First-principles data

Mg3Cd4S6Se (Cm, monoclinic), gallium on the cadmium site (site 1 of 4), substituted fraction x = 1/8 by PBEsol → substitution energy E_sub 0.89 eV
Fe5Al6 (Immm, orthorhombic), (001) surface plane, thickness t = 11.8 Å by PBEsol → theoretical Eg 0.00 eV
Ca5Pb3 (P6_3/mcm, hexagonal) by PBEsol → ΔEf -0.57 eV atom⁻¹
MnCo2Sn (Fm-3m), Ge substituting for Co, 25% Ge by PBEsol (remark: doubtful: the cells may differ in a second way, such as a distortion that only some of them made, so their differences needn't come from the stated change) → DOS near EF (about ±0.4 eV) 0.821 states/eV per atom, spin polarisation in the vicinity of the Fermi level -17.81 %, total spin moment per cell 8.861 Bohr magnetons, largest on-site spin moment 3.123 Bohr magnetons